DFT results

Formula  Space group  Method  Calculated bandgap energy [eV]
Sr2Pd2Mn2SiGe3  C2  PBEsol+DMFT  0.0